When Ni₂ErB (Pnma) is calculated with r2SCAN, the bulk elastic modulus is 164 GPa. When Pd₅La (P6/mmm) is calculated with r2SCAN with the RPA's correction, the mean energy of a vacancy set including the random-phase approximation correction is 1.50 eV. When La₆Ge₃N₂ (I4/mmm) is calculated with r2SCAN, the mass per unit volume is 5.97 g/cm³, the energy relative to the most stable decomposition products is 37 meV/atom, the atomization energy per atom is 5.21 eV atom⁻¹ and the total DOS at the Fermi energy is 0.19 per eV per atom. We ran r2SCAN on Pd₂La₂O₇ (Fd-3m) and found that its theoretical bandgap energy is 0.80 eV. We ran r2SCAN+rVV10 on the (110) surface of MgSnP2 (I-42d) and found that its energy of adsorption of H₂O using the density functional chosen for this attempt is -1.43 eV. When AgPd₂Mg (Fm-3m) is calculated with r2SCAN, the bulk elastic modulus is 124 GPa. When Li2Zn2Mo3O12 (Pnma) is calculated with r2SCAN+U, the mass per unit volume is 4.44 g/cm³ and the energy relative to the most stable decomposition products is -2 meV/atom. When AlHg₂AgS₄ (I-42m) is calculated with DD-RSH-CAM with spin-orbit coupling, the theoretical bandgap energy is 1.96 eV. We ran the study of doping limits (r2SCAN, against HSE06's band edges) on Tm₂OS₂ (P2₁/c) and found that its CBM energy minus n-type Fermi-level pinning energy is 0.01 eV and its p-type pinning energy relative to the VBM is 0.11 eV. We ran r2SCAN on palladium(II) sulfate (C2/c) and found that its mass per unit volume is 3.94 g/cm³, its energy relative to the most stable decomposition products is 9 meV/atom and its atomization energy per atom is 4.13 eV atom⁻¹. When barium zinc niobate (P-3m1) is calculated with r2SCAN, the bulk elastic modulus is 148 GPa. When Ga₂HgTe₂ (0001) (R-3m) is calculated with r2SCAN+rVV10, the electron affinity χ from a semilocal functional is 4.28 eV and the ionization energy (IE) calculated with a semilocal XC functional is 4.76 eV.